## individual Sb atom on the (111) surface of Rh, unreacted adsorbed state
r²SCAN+rVV10 results
remark: this method missed its lab check; the slab's magnetism may be an artefact
E_b = E_slab + E_atom − E_slab+atom: 4.77 eV

## isolated Au adatom on a 1T-SnS2 monolayer, unreacted adsorbed state
HSE06+D3(BJ)//r²SCAN+rVV10 results
remark: the same calculation in r2SCAN+rVV10 missed its lab check; rests on an intact structure that is metastable against reacting with the surface
E_b = E_slab + E_atom − E_slab+atom: 1.32 eV